Formula, Symmetry, Case, Method, Remark, Result
amorphous Ga-Zn oxide (Ga:Zn = 2:1), -, "O atom (bonded to 2 Ga and 1 Zn; 3.89 Å from the defect) at an O vacancy (charge +2; the missing O was bonded to 3 Ga; nearest metals Ga at 2.2 Å, Ga at 2.2 Å, Ga at 2.8 Å, Ga at 3.3 Å and Zn at 3.4 Å)", r2SCAN, such values missed their lab check; a learned potential made the glass; includes a lasting rearrangement of the glass, ¹⁷O NMR quadrupolar coupling parameter C_Q 5.94 MHz; asymmetry η_Q of the quadrupole coupling tensor 0.28
hydrogen-covered AlN(0001), -, "reaction Ga(CH3)3(g) + H* → Ga(CH3)2* + CH4(g) (exchange with a surface group; the molecule's C atom bonds to the surface group's H atom, and the rest of the molecule stays on the surface) at a surface Al atom, fractional H surface coverage 0.75, slab supercell with 1.00 nm² surface area per side", transition-state theory on HSE06-D3(BJ)//r2SCAN+rVV10, not checked against measurements; other bonds change too, "log rate (base 10, s⁻¹ per free site) with the gas at 1 Torr as the initial state, at 1100 °C -3.3; log rate (base 10, s⁻¹ per free site) with the gas at 1 Torr as the initial state, at 1350 °C -2.6; log rate (base 10, s⁻¹ per free site) with the gas at 1 Torr as the initial state, at 1600 °C -2.1"
free pair of neutral fluorine and rubidium atoms, -, "ΔE = E_pair − ΣE_atom, lowest electronic state identified", scalar-relativistic Hartree-Fock, not checked against measurements, pair interaction energy at an interatomic distance of 0.45 Å 942.8 eV; pair interaction energy at an interatomic distance of 0.5 Å 704.2 eV; pair interaction energy at an interatomic distance of 0.6 Å 413.1 eV; pair interaction energy at an interatomic distance of 0.7 Å 243.5 eV; pair interaction energy at an interatomic distance of 0.8 Å 142.9 eV; pair interaction energy at an interatomic distance of 0.9 Å 85.27 eV
CH2N adspecies on the Si termination of C54 TiSi2(111), -, -, rev-vdW-DF2, this method missed its lab check, "formation energy taking CH4(g), NH3(g) and H2(g) as reference states 1.15 eV"
aqueous reaction HF + H16Si10 (SMILES [SiH2]1[SiH]2[SiH2][SiH]3[SiH2][SiH]1[SiH2][SiH]([SiH2]2)[SiH2]3) → H17FSi10 (SMILES F[SiH2][SiH]1[SiH2][SiH]2[SiH2][SiH2][SiH2][SiH]([SiH2]1)[SiH2]2), -, "undissociated solutes at 1 mol L⁻¹ in pure water, no explicit solvent molecules", r2SCAN-D4/SMD//B3LYP-D4, checked against only a few measurements; the continuum hydrates HF too weakly, reaction free energy at 25 °C -58.3 kJ/mol
rutile TiO2 with 2 Dy for Ti and 1 O vacancy in 8 formula units, -, "lowest arrangement found, stress-free, space group Imm2, the ideal rutile cell's axes a ≤ b, single domain at 0 K and fixed strain", PBEsol, the same calculation in r2SCAN+rVV10 missed its lab check; undoped rutile TiO2 comes out much too soft, minimum eigenvalue of the total (electronic + ionic) dielectric tensor 14.3; principal static dielectric constant ε_2 (ε_1 ≤ ε_2 ≤ ε_3) 46.6; largest principal static dielectric constant 47.5
pseudomorphic Ge on Si(001), -, mean line of the regular Si atoms inside the Si in a stack, r2SCAN ΔSCF on HSE06 geometries, one small model of the interface, "E_B(Si 2p) relative to the Ge VBM, calibrated with one experimental line 100.18 eV"
a single Cu adatom on Cu(110) under 1.5% of biaxial tension, -, -, transition-state theory on RPBE with r2SCAN+rVV10's prefactor, not checked against measurements, hopping rate per path in the second easiest direction at 25 °C 1.2e-05 s⁻¹; hopping rate per path in the second easiest direction at 100 °C 0.039 s⁻¹; hopping rate per path in the second easiest direction at 250 °C 380 s⁻¹; hopping rate per path in the second easiest direction at 400 °C 63000 s⁻¹
inward diffusion of B at the Si-terminated tetragonal MoSi2(112) surface, -, "1.2 B atoms/nm², from its most stable site up to 2.15 Å deep to that 2.15 to 4.3 Å deep", rev-vdW-DF2, not checked against measurements; a lower route may have been missed, overall barrier height excluding zero-point energy 1.50 eV; zero-point vibrational energy (ZPVE) correction to the barrier height -0.02 eV; ν_0(300 °C) 7.6e+12 s⁻¹
amorphous SiO2 with 4.1×10¹⁴ OH/cm², -, "reaction OH* + Hhfac → hfac* + H2O (Hhfac = hexafluoroacetylacetone (enol)), cell footprint 1.45 nm², gas pressure set to 10 Pa", transition-state theory on r2SCAN+rVV10, this method missed its lab check on sticking probabilities; one patch of a glass that a learned potential made; the slab has a lower form, "log10 of the net turnover frequency in s⁻¹ at 150 °C, neglecting competing reactions -6.2; log10 of the net turnover frequency in s⁻¹ at 250 °C, neglecting competing reactions -5.7; log10 of the net turnover frequency in s⁻¹ at 350 °C, neglecting competing reactions -5.4; log10 of the net turnover frequency in s⁻¹ at 450 °C, neglecting competing reactions -5.1"
amorphous HfO2 with 6.7×10¹⁴ OH/cm², -, "reaction [C4H9S]* + Hf(NEtMe)4 → NEtMe* + [C4H9S]Hf(NEtMe)3 (Hf(NEtMe)4 = tetrakis(ethylmethylamido)hafnium) at a full inhibitor layer of butanethiol (bound by BuSH + OH* → C4H9S* + H2O; 3.3 per nm²), less one molecule per cell,, cell footprint 1.19 nm², gas pressure set to 10 Pa", transition-state theory on r2SCAN+rVV10, not checked against measurements; an unconfirmed saddle; one patch of a glass that a learned potential made; with estimated vibrations, "log10 of the frequency factor for reaction of the adsorbed molecule in s⁻¹ at 250 °C 11.0; log k (base 10, k in s⁻¹) for the surface reaction from the adsorbed state at 250 °C -3.3"
the gas-phase ligand exchange MoO2Br2 + SiCl4 → MoO2BrCl + SiBrCl3, -, -, CCSD(T)//ωB97X-D3(BJ), not checked against measurements, ΔH_r(T = 298 K) 13.8 kJ/mol
monoclinic Ga2O3, -, "manganese-for-gallium substitution, Ga site with O coordination number 6 and average bond distance 2.00 Å, supercell moment 3 μB for charge +1, 4 μB for charge 0", HSE06, "such barriers missed their lab check, and real ones can be far lower", "non-radiative electron-capture barrier by Marcus theory, starting from charge state +1 0.12 eV"
ScAl7N8 (scandium aluminum nitride), "Cm, #8", "antimony-for-scandium substitution, ordered alloy, elemental reference states for all atomic chemical potentials", r2SCAN with HSE06 band edges, not checked against measurements, midgap formation energy 5.59 eV; lowest-formation-energy charge state at midgap 2 e
amorphous-phase InGaZnO4, -, "O atom (neighbours Ga at 1.91 Å (which has 4 O), Ga at 1.98 Å (4 O), Zn at 2.15 Å (4 O), In at 2.20 Å (5 O); 3.62 Å from the defect) at an O vacancy holding one H (charge +1; as H on metal; the missing O was bonded to 1 In, 1 Ga and 2 Zn; nearest metals Ga at 1.9 Å, Zn at 2.3 Å, Zn at 2.4 Å, In at 2.5 Å and Zn at 3.2 Å)", r2SCAN ΔSCF, "not checked against measurements; a learned potential made the glass; without the cell's charged background, about 0.2 eV higher per unit of positive charge", oxygen 1s core-level binding energy minus its mean value in the film without defects 0.97 eV
gaseous ClNO2, -, name: nitryl chloride, ωB97M-V//ωB97X-D3(BJ), -, O 2p contribution to the orbital occupied by the extra electron in the strongly stretched anion 56 %; N 2p contribution to the orbital occupied by the extra electron in the strongly stretched anion 22 %; N 2s contribution to the orbital occupied by the extra electron in the strongly stretched anion 14 %; share of the extra electron's orbital in the much stretched anion that lies outside the free atoms' occupied shells 5 %; root-mean-square radius of the extra electron's orbital in the much stretched anion 1.4 Å